Simulation summary

| formula | symmetry | system | theory | remark | result |
|---|---|---|---|---|---|
| AlScO3 | R-3 | positive charge carriers (holes) | r²SCAN with spin–orbit coupling | - | highest power factor normalised by the relaxation time at 300 K 32 ×10¹⁰ W/(m K² s); highest power factor normalised by the relaxation time at 600 K 40 ×10¹⁰ W/(m K² s); highest power factor normalised by the relaxation time at 900 K 42 ×10¹⁰ W/(m K² s) |
| K6Si2O7 | P21/c | free carriers (electrons) | HSE06 with spin–orbit coupling | - | highest power factor normalised by the relaxation time at 300 K 2.9 ×10¹⁰ W/(m K² s); highest power factor normalised by the relaxation time at 600 K 8.0 ×10¹⁰ W/(m K² s); highest power factor normalised by the relaxation time at 900 K 15 ×10¹⁰ W/(m K² s) |
| SrCu4As2 | R-3m | electrons | HSE06 with spin–orbit coupling | - | highest power factor normalised by the relaxation time at 300 K 2.4 ×10¹⁰ W/(m K² s); highest power factor normalised by the relaxation time at 600 K 6.3 ×10¹⁰ W/(m K² s); highest power factor normalised by the relaxation time at 900 K 11 ×10¹⁰ W/(m K² s) |
| AuAg2PS4 | Fmm2 | positive charge carriers (holes) | r²SCAN with spin–orbit coupling | - | highest power factor normalised by the relaxation time at 300 K 11 ×10¹⁰ W/(m K² s); highest power factor normalised by the relaxation time at 600 K 26 ×10¹⁰ W/(m K² s); highest power factor normalised by the relaxation time at 900 K 36 ×10¹⁰ W/(m K² s) |
| AlGaAg2S4 | I-4 | positive charge carriers (holes) | r²SCAN with spin–orbit coupling | - | highest power factor normalised by the relaxation time at 300 K 29 ×10¹⁰ W/(m K² s); highest power factor normalised by the relaxation time at 600 K 41 ×10¹⁰ W/(m K² s); highest power factor normalised by the relaxation time at 900 K 42 ×10¹⁰ W/(m K² s) |
| TiHfO4 | P21212 | free carriers (electrons) | r²SCAN with spin–orbit coupling | The electrons are so heavy that they may hop rather than move in bands, which the calculation assumes | highest power factor normalised by the relaxation time at 300 K 12 ×10¹⁰ W/(m K² s); highest power factor normalised by the relaxation time at 600 K 21 ×10¹⁰ W/(m K² s); highest power factor normalised by the relaxation time at 900 K 24 ×10¹⁰ W/(m K² s) |
| rynersonite (Ta2CaO6) | - | free carriers (electrons) | HSE06 with spin–orbit coupling | - | highest power factor normalised by the relaxation time at 300 K 8.4 ×10¹⁰ W/(m K² s); highest power factor normalised by the relaxation time at 600 K 24 ×10¹⁰ W/(m K² s); highest power factor normalised by the relaxation time at 900 K 38 ×10¹⁰ W/(m K² s) |
| luzonite-type AlGa3As4 | - | free carriers (electrons) | HSE06 with spin–orbit coupling | - | max. power factor/τ (Seebeck magnitude ≥ 100 μV/K, T = 300 K) 5.8 ×10¹⁰ W/(m K² s); max. power factor/τ (Seebeck magnitude ≥ 100 μV/K, T = 600 K) 35 ×10¹⁰ W/(m K² s) |
| zircon-type ZrSiO4 | - | free carriers (electrons) | r²SCAN with spin–orbit coupling | - | highest power factor normalised by the relaxation time at 300 K 31 ×10¹⁰ W/(m K² s); highest power factor normalised by the relaxation time at 600 K 46 ×10¹⁰ W/(m K² s); highest power factor normalised by the relaxation time at 900 K 49 ×10¹⁰ W/(m K² s) |
| AlZnLa3S7 | P63 | positive charge carriers (holes) | HSE06 with spin–orbit coupling | - | highest power factor normalised by the relaxation time at 300 K 6.7 ×10¹⁰ W/(m K² s); highest power factor normalised by the relaxation time at 600 K 17 ×10¹⁰ W/(m K² s); highest power factor normalised by the relaxation time at 900 K 23 ×10¹⁰ W/(m K² s) |
| Zr2TiPd4Sb4 | I-42m | electrons | r²SCAN with spin–orbit coupling | The undoped crystal's own electrons and holes change the coefficient by 10 μV/K or more up to 10¹⁸ per cm³ at 600 K and up to 10¹⁹ at 900 K, and the second set's often at heavier doping and lower temperature too. Those values hang on the gap, and on giving electrons and holes the same relaxation time. HSE06 gives these bands a gap of 0.79 eV | max. power factor/τ (Seebeck magnitude ≥ 100 μV/K, T = 300 K) 16 ×10¹⁰ W/(m K² s) |
| Cd4OF6 | P42/nmc | holes | r²SCAN with spin–orbit coupling | The holes are so heavy that they may hop rather than move in bands, which the calculation assumes | highest power factor normalised by the relaxation time at 300 K 13 ×10¹⁰ W/(m K² s); highest power factor normalised by the relaxation time at 600 K 13 ×10¹⁰ W/(m K² s); highest power factor normalised by the relaxation time at 900 K 12 ×10¹⁰ W/(m K² s) |
| Sn2Cd2AsP3 | C2 | free carriers (electrons) | r²SCAN with spin–orbit coupling | The undoped crystal's own electrons and holes change the coefficient by 10 μV/K or more up to 10¹⁸ per cm³ at 900 K, and the second set's often at heavier doping and lower temperature too. Those values hang on the gap, and on giving electrons and holes the same relaxation time. r2SCAN usually makes a gap too narrow. HSE06 gives these bands a gap of 0.99 eV | highest power factor normalised by the relaxation time at 300 K 0.91 ×10¹⁰ W/(m K² s); highest power factor normalised by the relaxation time at 600 K 2.5 ×10¹⁰ W/(m K² s); highest power factor normalised by the relaxation time at 900 K 7.7 ×10¹⁰ W/(m K² s) |
| Mg2BaSi2 | I4/mmm | free carriers (electrons) | r²SCAN with spin–orbit coupling | The undoped crystal's own electrons and holes change the coefficient by 10 μV/K or more up to 10²¹ per cm³ at 300 K, up to 10²¹ at 600 K and up to 10²¹ at 900 K, and the second set's often at heavier doping and lower temperature too. Those values, of which some even have their sign reversed, hang on the overlap, and on giving electrons and holes the same relaxation time. r2SCAN can close a real gap. HSE06 gives these bands no gap | highest power factor normalised by the relaxation time at 300 K 4.4 ×10¹⁰ W/(m K² s); highest power factor normalised by the relaxation time at 600 K 20 ×10¹⁰ W/(m K² s); highest power factor normalised by the relaxation time at 900 K 36 ×10¹⁰ W/(m K² s) |
| GaCdPS | R3m | free carriers (electrons) | HSE06 with spin–orbit coupling | - | max. power factor/τ (Seebeck magnitude ≥ 100 μV/K, T = 600 K) 4.0 ×10¹⁰ W/(m K² s) |
| C16H6O8Pb2 | C2/m | positive charge carriers (holes) | r²SCAN with spin–orbit coupling | - | highest power factor normalised by the relaxation time at 300 K 8.7 ×10¹⁰ W/(m K² s); highest power factor normalised by the relaxation time at 600 K 13 ×10¹⁰ W/(m K² s); highest power factor normalised by the relaxation time at 900 K 14 ×10¹⁰ W/(m K² s) |
| SnS2 | R-3m | free carriers (electrons) | r²SCAN with spin–orbit coupling | - | highest power factor normalised by the relaxation time at 300 K 18 ×10¹⁰ W/(m K² s); highest power factor normalised by the relaxation time at 600 K 43 ×10¹⁰ W/(m K² s); highest power factor normalised by the relaxation time at 900 K 70 ×10¹⁰ W/(m K² s) |
| B4C | Cm | electrons | r²SCAN with spin–orbit coupling | - | highest power factor normalised by the relaxation time at 300 K 22 ×10¹⁰ W/(m K² s); highest power factor normalised by the relaxation time at 600 K 62 ×10¹⁰ W/(m K² s); highest power factor normalised by the relaxation time at 900 K 99 ×10¹⁰ W/(m K² s) |
| Ba5Se4S | Immm | positive charge carriers (holes) | HSE06 with spin–orbit coupling | - | max. power factor/τ (Seebeck magnitude ≥ 100 μV/K, T = 300 K) 9.6 ×10¹⁰ W/(m K² s) |
| IrBiTe | P213 | free carriers (electrons) | r²SCAN with spin–orbit coupling | The undoped crystal's own electrons and holes change the coefficient by 10 μV/K or more up to 10¹⁸ per cm³ at 600 K and up to 10¹⁹ at 900 K, and the second set's often at heavier doping and lower temperature too. Those values hang on the gap, and on giving electrons and holes the same relaxation time. r2SCAN usually makes a gap too narrow. HSE06 gives these bands a gap of 0.86 eV | max. power factor/τ (Seebeck magnitude ≥ 100 μV/K, T = 300 K) 22 ×10¹⁰ W/(m K² s) |
| AlIn3Sb4 | P-43m | positive charge carriers (holes) | HSE06 with spin–orbit coupling | - | highest power factor normalised by the relaxation time at 300 K 4.8 ×10¹⁰ W/(m K² s); highest power factor normalised by the relaxation time at 600 K 15 ×10¹⁰ W/(m K² s); highest power factor normalised by the relaxation time at 900 K 33 ×10¹⁰ W/(m K² s) |
| InSbSe | Pm | free carriers (electrons) | r²SCAN with spin–orbit coupling | - | max. power factor/τ (Seebeck magnitude ≥ 100 μV/K, T = 300 K) 2.7 ×10¹⁰ W/(m K² s); max. power factor/τ (Seebeck magnitude ≥ 100 μV/K, T = 600 K) 25 ×10¹⁰ W/(m K² s) |
| MgAs2 | I4122 | free carriers (electrons) | HSE06 with spin–orbit coupling | - | max. power factor/τ (Seebeck magnitude ≥ 100 μV/K, T = 300 K) 1.6 ×10¹⁰ W/(m K² s); max. power factor/τ (Seebeck magnitude ≥ 100 μV/K, T = 600 K) 23 ×10¹⁰ W/(m K² s) |
| ZnCu2SiTeS3 | Cm | free carriers (electrons) | r²SCAN with spin–orbit coupling | - | highest power factor normalised by the relaxation time at 300 K 6.8 ×10¹⁰ W/(m K² s); highest power factor normalised by the relaxation time at 600 K 24 ×10¹⁰ W/(m K² s); highest power factor normalised by the relaxation time at 900 K 44 ×10¹⁰ W/(m K² s) |